Calculated properties

Task: estimate the r²SCAN+SOC result for ThAs2 in P4/nmm.
Answer: electronic density of states near the Fermi level (within about 0.2 eV) 0.330 states/eV per atom

Task: estimate the PBE+SOC result for a sheet of TaMoS$_4$.
Answer: electronic density of states near the Fermi level (within about 0.2 eV) 0.446 states/eV per atom

Q: What does DFT (PBEsol) give for ordered W$_{0.5}$Mo$_{0.5}$O$_3$ in P4/mmm (at 16 GPa)?
A: The electronic density of states near the Fermi level (within about 0.2 eV) is 0.061 states/eV per atom.

Q: What does r²SCAN+D4 give for rhombohedral Sb in R$\bar{3}$m (+0.75% biaxial strain in the (11-20) plane) (remark: doubtful: the k-mesh, or the interpolation on it, may be too coarse)?
A: The electronic density of states near the Fermi level (within about 0.2 eV) is 0.066 states/eV per atom.

Task: estimate the DFT-LDA result for LiTi$_3$Se$_6$ in P$\bar{3}$m1 (on the lattice of LiTi3S6).
Answer: electronic density of states near the Fermi level (within about 0.2 eV) 0.395 states/eV per atom

Task: estimate the DFT (PBEsol) result for ZrTaSi$_4$ in F222.
Answer: electronic density of states near the Fermi level (within about 0.2 eV) 0.219 states/eV per atom

Q: What does DFT (PBE) give for TaSi2CGe2 in Cm (remark: doubtful)?
A: The electronic density of states near the Fermi level (within about 0.2 eV) is 0.446 states/eV per atom.

Task: estimate the PBE+D3(BJ)+SOC result for CdPb in P$\bar{6}$m2.
Answer: electronic density of states near the Fermi level (within about 0.2 eV) 0.452 states/eV per atom

Q: What does DFT-LDA give for a sheet of MoPtSe$_2$Te$_2$?
A: The electronic density of states near the Fermi level (within about 0.2 eV) is 0.636 states/eV per atom.

Q: What does WC give for ZrGa2-type TiAl$_2$ (+2.4% uniaxial strain along [100])?
A: The electronic density of states near the Fermi level (within about 0.2 eV) is 0.475 states/eV per atom.

Q: What does DFT (r2SCAN) give for ScRuGe in P$\bar{6}$2m?
A: The electronic density of states near the Fermi level (within about 0.2 eV) is 0.259 states/eV per atom.

Task: estimate the DFT (PBEsol) result for ordered Zr$_{0.5}$Ti$_{0.5}$N in P4/mmm (+2.25% biaxial strain in the (100) plane, other dimensions held).
Answer: electronic density of states near the Fermi level (within about 0.2 eV) 0.431 states/eV per atom, Fermi velocity averaged over the Fermi surface 7.089 10⁵ m/s, total energy per atom referenced to zero strain 21.30 meV/atom and half-trace of the in-plane stress tensor (compression negative) 13.41 GPa